With HSE06, we obtain for monoclinic Be2Si2NAs3 in C2 a computed direct band gap of 1.536 eV and a median photon energy of the optical transitions of 5.594 eV.
With SCAN+rVV10, we obtain for tetragonal ordered TiAs0.125P0.375Sb0.5 in I4/mmm a computed bandgap of 0.00 eV.
With rVV10, we obtain for trigonal Hf2TaZrS8 in P3m1 a N(E) within ~0.4 eV of EF of 0.263 states/eV per atom, a VRH shear modulus G of 26.20 GPa, a VRH-averaged elastic modulus E of 64.87 GPa, an elastic stiffness constant C11 of 137.8 GPa, an elastic stiffness constant C12 of 30.00 GPa and an elastic stiffness constant C13 of 11.61 GPa.
Calculations on triclinic YSc2GaN4 in P1 (ordered Cm structure with 54% unlike-atom pairs) with PBEsol (remark: doubtful: it relaxed to a cell whose proportions differ from the given one's by over 8%) yield a computed bandgap of 0.55 eV.
Calculations on triclinic ordered Mg0.75Hg0.25TiN2 in P1 with PET-MAD-S 1.6 (machine-learned potential) yield a cell volume per atom of 12.9 Å^3/atom.
With OFR2, we obtain for Nb5VCoCu in Pmm2 a N(E) within ~0.2 eV of EF of 1.005 states/eV per atom.
Calculations on tetragonal TaPt6Sn in P4/mmm with PBEsol yield a B0 of 246 GPa.
Calculations on trigonal CdZn2Se2Te in P3m1 with r2SCAN yield an effective mass of electrons of 0.10 m_0.
Calculations on tetragonal Ir2Ni3 in I4/mmm with PBEsol (remark: doubtful) yield a N(E) within ~0.2 eV of EF of 1.570 states/eV per atom.
Calculations on ZnTe (+3.6% shear deformation between [110] and [001]) with HSE06 yield an average distance from each atom to its closest neighbor of 2.645 angstrom, a shortest Te–neighbor distance in the first coordination shell of 2.645 angstrom and a longest Te bond length in the first coordination shell of 2.678 angstrom.
With HSE06, we obtain for tetragonal Ca2Ti2As2OCl2 in I4/mmm a largest atomic spin magnetic moment of 0.828 Bohr magnetons.
Calculations on rhombohedral BaRh2Sn in R-3m with LDA+SOC yield a cell volume per atom of 23.8 Å^3/atom.